Computed values

compound	space group	case	method	remark	result
H_i at the (011) twin boundary in NiSi (MnP structure)	-	solute coverage of 1.51 nm⁻²	DFT-PBEsol	not checked against measurements	energy of segregation from the same kind of site in bulk NiSi to the most stable site (negative if bound) -0.11 eV
α-quartz SiO2	P3221	B on Si's site, net spin 1 μB at charge 0 and 0 μB at charge -1	DFT-r2SCAN	one vibration describes it poorly; such values missed their lab check	S (q = 0, from the q = -1 geometry) 11; effective phonon frequency ħΩ for charge state 0 in the 0/-1 configuration coordinate diagram 27 meV; S (q = -1, from the q = 0 geometry) 34; effective phonon frequency ħΩ for charge state -1 in the 0/-1 configuration coordinate diagram 66 meV; spectral width of the emission at T = 0 K (e⁻ capture, initial q = 0) 0.61 eV
amorphous Ga2O3	-	Ga atom (bonded to 6 O at 1.87 to 2.13 Å), quenched, defect-free, sample ID 4	DFT-r2SCAN	such values missed their lab check; a learned potential made the glass	⁷¹Ga QCC (C_Q) -12.7 MHz; quadrupole asymmetry parameter η 0.81
gaseous [V(SMe)4]2	-	-	ωB97M(2)//PBE0-D3(BJ)	a ground state's spin is unsure	broken-symmetry singlet–triplet energy difference, E(BS singlet) − E(triplet) 0.8 kJ mol⁻¹
isolated neutral S–Lu atom pair	-	lowest-energy state found, zero impact parameter, as a function of c.m. collision energy	scalar-relativistic LDA	not checked against measurements	minimum approach distance at an energy of 1000 eV 0.572 angstrom; minimum approach distance at an energy of 3000 eV 0.4042 angstrom
gaseous GeF4(PMe3)⁻	-	doublet, in loosely held pieces, anion of: tetrafluoro(trimethylphosphine)germanium	ωB97X-D3(BJ)	-	energy of zero-point vibrations 3.325 eV
carbon	No. 227	substitutional iron (Fe_C), neutral charge state	DFT-r2SCAN	-	off-centre shift of iron relative to the lattice site 0.00 angstrom
WSi2	I4/mmm	randomly placed Si atoms on W sites, 3.2 per 100 lattice sites, or 10% of the W sites, atoms at rest, averaged over directions	r2SCAN + Kubo-Greenwood on PBEsol geometries	not checked against measurements; the host has few or slow carriers, so it may be off severalfold	ρ_res 273 μΩ cm; residual electrical resistivity normalized by defect concentration 86 μΩ cm per % of sites
amorphous Al2O3 capped with amorphous ZrO2	-	O atom (bonded to 1 H at 0.98 Å and 2 Al at 1.77 to 1.92 Å; bonded to the added H; 2.6 Å into the amorphous Al2O3 from the interface) at interstitial H (charge +1; 1.6 Å into the amorphous Al2O3 from the interface) in a stack	r2SCAN ΔSCF on HSE06 geometries	atoms' shifts narrowly missed their lab check; one small model of the interface	O 1s BE shift vs. the same atom without the defect 2.36 eV
Al(CH3)3Br* dissociation to Al(CH3)3* + Br* on the Al3Sc(111) surface exposing both Al and Sc	-	-	harmonic transition-state theory on optB88-vdW//rev-vdW-DF2	the same calculation in rev-vdW-DF2 missed its lab check on barriers	log₁₀(k_−1/s⁻¹), reverse step, per site with θ = 1 for each reacting adsorbate, T = 300 °C 9.5
gas-phase dissociative ionization e⁻ + Co(EtCp)2 → Co(EtCp) + EtCp⁺ + 2 e⁻	-	-	r2SCAN-D4//ωB97X-D3(BJ)	not checked against measurements; a ground state's spin is unsure	thermochemical onset at 0 K 11.81 eV
sphalerite-type AlN with Er occupying 16.7% of the cation sublattice	-	cell and ions relaxed to zero stress, single Al40Er8N48 SQS cell	DFT-PBEsol	not checked against measurements	ΔE relative to wurtzite 73.2 meV per formula unit
Ir interstitial in a-Si3N4	-	for q = +2, averaged over cells with only the lowest-energy site of each counted	DFT-r2SCAN	this method missed its lab check; a learned potential made the glass; the guest binds to a flaw of the glass in some cells	d_NN of Ir 1.98 angstrom
O3 adsorbed on Cl-terminated Ge(100)-(2×1) with one Cl per dimer atom	-	coverage 0.78 per nm², reacted: split into 3 × O (on Ge), 2 O-O bonds opened	RPBE-D3//r2SCAN+rVV10	not checked against measurements; other products may be lower	energy of reactive adsorption from the gas phase, negative for exothermic adsorption -7.34 eV
polar orthorhombic (Pca21) HfO2 with Si on 3.12% of the cation sites and uncompensated vacancies on 3.12% of the O sites	-	stress-free, one quasi-random Hf31SiO62 cell, uniform polarization reversal with oxygen crossing the cation planes, through Pbcm	DFT-r2SCAN	the same calculation in r2SCAN+rVV10 missed its lab check; real films switch at far lower fields	intrinsic E_c from the steepest slope of the path (forward) 19.1 MV/cm; intrinsic coercive field from the maximum slope of the switching path, backward 17.3 MV/cm
Ti(0001) with its terrace covered by 0.8 I per nm²	-	etch step *TiI2 + *I → TiI3(g) (the Ti is an adatom, and takes I from the terrace), simulation cell with a 1.19 nm² cross-section parallel to the surface	transition-state theory on rev-vdW-DF2//r2SCAN+rVV10	not checked against measurements; a higher saddle may lie on the way; its electronic state is in doubt; r2SCAN+rVV10's magnetism here may be an artefact; the products lie above the transition state	lg(k/s⁻¹) for passage over the barrier at 25 °C 10.4; lg(k/s⁻¹) for passage over the barrier at 250 °C 11.3; lg(k/s⁻¹) for passage over the barrier at 600 °C 11.8
vacuum-separated HfO2 (010) slab containing 6 cation planes and constructed from the antipolar orthorhombic structure (space group Pbca)	-	orientation given for a 10.0 × 5.2 × 5.0 Å bulk cell, uncapped film at its equilibrium in-plane lattice constants, areas referred to the as-cut film	r2SCAN+rVV10	not checked against measurements	surface energy σ (mean of both faces) 2.2 J m⁻²; ΔE vs. bulk monoclinic (P21/c) 596.8 meV per cation; energy of the parent bulk crystal relative to the bulk monoclinic (P21/c) phase 24.0 meV per cation; unsigned vacuum potential jump ΔV_vac between opposite faces 0.00 eV
substitutional N at the O site in amorphous InGaZnO4	-	O position, pre-defect bond distances (Å): 1.89 (Ga), 2.07 (Zn), 2.13 (In), 2.15 (Zn), E_C − E_F = 0, ref. ½N2 and ½O2	DFT-HSE06	a learned potential made the glass; not checked against measurements, and a related check on crystals missed; a single hole may be bound too weakly; one site in one model	energy of formation for charge state 0 4.66 eV
CH3CH2I adsorbed on Ni(111)	-	-	rev-vdW-DF2	-	nearest surface Ni distance from adsorbate I 2.56 angstrom; C–H bond distance in the adsorbate 1.10 angstrom; adsorbate C–C bond length 1.50 angstrom; C–I bond distance in the adsorbate 2.28 angstrom
non-crystalline In–Ga–Zn oxide with [In]:[Ga]:[Zn] = 4:1:1	-	In atom (bonded to 6 O at 2.11 to 2.46 Å), quenched, defect-free, sample ID 3	HSE06 on r2SCAN geometries	such values missed their lab check, which had only other elements; a learned potential made the glass	QCC C_Q for In-115 274 MHz
loss of the cyclo-CCHCHCHCH ligand from Ru(cyclo-CCHCHCHCH)(C2H5)(CO)2* to the Ru(0001) surface, leaving Ru(C2H5)(CO)2*	-	-	harmonic transition-state theory on rev-vdW-DF2	this method missed its lab check on barriers; a ligand is bound by another atom than usual	log10 of the forward rate constant in s⁻¹ at 200 °C 1.2; log10 of the forward rate constant in s⁻¹ at 300 °C 3.3; log10 of the forward rate constant in s⁻¹ at 400 °C 4.7
AuInLi2	No. 216	after r2SCAN structural relaxation	r2SCAN + Boltzmann transport with a constant mean free path	this method missed its lab check	initial slope dρ_H/dB of the ordinary Hall resistivity at 295 K (negative if electron-like) 0.625 ×10⁻¹⁰ m³/C
gaseous SiMeBr2⁻	-	singlet, anion of: dibromo(methyl)silicon	ωB97X-D3(BJ)	-	Hirshfeld partial charge on silicon -0.07 e; q_Hirshfeld(CH₃) -0.24 e; Hirshfeld charge q(Br) per atom -0.34 e
titanium monosilicide	No. 62	F bound to the Si vacancy	r2SCAN+rVV10 on rescaled r2SCAN geometries	not checked against measurements	log10 of the vacancy-to-host-atom ratio at which half of the fluorine is trapped at 100 °C -49.5; log10 of the vacancy-to-host-atom ratio at which half of the fluorine is trapped at 400 °C -27.8; log10 of the vacancy-to-host-atom ratio at which half of the fluorine is trapped at 800 °C -17.7
non-crystalline In–Ga–Zn oxide with [In]:[Ga]:[Zn] = 10:1:1	-	In atom (bonded to 5 O; to 6 O without the defect; 3.89 Å from the defect) at an O vacancy holding two H (charge 0; as two H on metals; the missing O was bonded to 3 In and 1 Zn; nearest metals In at 2.1 Å, In at 2.2 Å, Zn at 2.3 Å, In at 3.1 Å and In at 3.2 Å)	LAK on r2SCAN geometries	such values missed their lab check, which had only other elements; a learned potential made the glass	QCC C_Q for In-115 -306 MHz
zirconium dioxide	No. 137	gallium replacing zirconium (Ga_Zr)	r2SCAN with HSE06 band edges	a charge may not be stable; the host's gap may be too narrow; the carriers probably lie mostly on the host's atoms; this method missed its lab check	trap level E_t − E_v (-/3-) 5.43 eV; trap depth E_c − E_t (-/3-) 0.27 eV
2H-tungsten disulfide	-	carbon replacing sulfur neighboring carbon replacing sulfur (C_S–C_S), 2H, expt. lattice, -2 charge state	DFT-r2SCAN	-	W Bader charge (mean of 3 atoms, 1.8 Å from defect centre) 1.54 e; S Bader charge (mean of 11 atoms, 3.5 Å from defect centre) -0.73 e
hafnium	No. 194	Sn substituting for Hf at the I2 intrinsic stacking fault on (0001)	DFT-r2SCAN	-	nearest-neighbor distance of Sn on the site nearest the fault plane 3.146 angstrom; nearest-neighbor distance of Sn far from the fault 3.127 angstrom; relaxation volume at a bulk-like site far from the fault plane -2.3 Å^3
Si(111)-2×2 with adatoms, otherwise clean	-	reaction CH3* + H* → CH4(g) (recombinative desorption) at an adatom and the nearest rest atom (Si-CH3 and Ge-H), cell cross-section 1.54 nm² parallel to the surface	HSE06-D3(BJ)//r2SCAN+rVV10	r2SCAN+rVV10 missed its lab check on barriers	forward activation energy 3.05 eV; reverse barrier from the adsorbed products 1.98 eV
amorphous TiO2 with 4.1 OH per nm²	-	reaction C4H9S* → C4H8 + S* + H* at a full inhibitor layer of butanethiol (bound by BuSH + OH* → C4H9S* + H2O; 2.7 per nm²), 1.46 nm² cell	r2SCAN+rVV10	this method missed its lab check on layers' densities and losses; one patch of a glass that a learned potential made	barrier height 2.14 eV
4H-silicon carbide	-	magnesium replacing silicon neighboring hydrogen at an interstitial site (Mg_Si–H_i), 4H polytype, charge -1, on the Si site with 4 C at 1.88 to 1.89 Å, atom: Mg with 1 H at 1.73 Å and 4 C at 2.00 to 2.55 Å, part of the defect	r2SCAN ΔSCF	such values missed their lab check, which had only other elements; the frozen core may make Mg's shifts 10 to 20% too large	Mg 2p core-level shift with respect to Mg_Si in the -2 charge state 1.08 eV; Mg 2p initial-state CLS vs. Mg_Si (q = -2) 1.07 eV; Mg 2p XPS shift due to final-state effects (referenced to magnesium substituting for silicon in the -2 charge state) 0.01 eV
bare (110) face of RuAl	-	Cl atom (in Cl3Ti; bonded to Ti, and to Ru of the surface; one of 3 alike) of reacted TiCl4 (split into Cl3Ti (on Al and Ru) and Cl (on Al and Ru)), adsorbed at an areal density of 1.00/nm²	r2SCAN ΔSCF on r2SCAN+rVV10 geometries	not checked against measurements; other products may be lower	Cl 2p3/2 core-electron binding energy shift (ΔCEBE) relative to Cl bound to Ti in an isolated TiCl4 molecule once the adsorbate-free substrate's work function is added -2.57 eV; initial-state component of the Cl 2p3/2 binding energy shift with respect to Cl bound to Ti in gaseous TiCl4, vacuum-referenced by adding the adsorbate-free surface's work function -0.23 eV; screening term in ΔE_B(Cl 2p3/2) relative to Ti-bound Cl in TiCl4(g), with the adsorbate-free work function φ added to the Fermi-referenced E_B -2.34 eV